Computed values

Calculations on interstitial H in amorphous InGaZnO4 of low density (4.75 g/cm³) (168-atom sample no. 1, Fermi level at the conduction band minimum, against ½H2) with HSE06 (remark: a learned potential made the glass; the activation energy is too high, to judge by measurements) yield an E_f + E_m (lowest formation energy, long-range migration barrier), q = +1 of 0.46 eV.